According to GGA-PBEsol, ordered Cs₀.₅Rb₁.₅PdH₄ (#81) has a bulk modulus B_0 of 14 GPa.
At the r²SCAN level, Zn₃Ga₅ (#166) shows a bulk modulus B_0 of 66 GPa.
According to MACE-MPA-0 (machine-learned potential), Y₃PtIn₃Sn₂ (#189) has a bulk modulus B_0 of 68 GPa.
At the GGA-PBEsol level, LiH₃Si₂O₆ (#43) shows a bulk modulus B_0 of 36 GPa.
At the MACE-MPA-0 (machine-learned potential) level, TaTiW2Mo2 (I4/mmm) shows a bulk modulus B_0 of 267 GPa.
According to PET-MAD-S 1.6 (machine-learned potential), Ca5MgSe6 (P-62m) has a bulk modulus B_0 of 41 GPa.
According to PET-OMAD-S (machine-learned potential), Ga5PNAs2Sb (Cm) has a bulk modulus B_0 of 74 GPa.
According to PET-OMat-S (machine-learned potential), Ti₃TaMo₈ (#71) has a bulk modulus B_0 of 203 GPa.
At the GGA-PBEsol level, Hf₃Au₅ (#123) shows a bulk modulus B_0 of 172 GPa.
According to PET-OMat-S (machine-learned potential), CeNiSi₄ (#63) has a bulk modulus B_0 of 107 GPa.
At the PET-MAD-S 1.6 (machine-learned potential) level, Ta₈Pt (#69) shows a bulk modulus B_0 of 166 GPa.
According to GGA-PBEsol, Fe₄Co₅Al₃ (#44) has a bulk modulus B_0 of 212 GPa.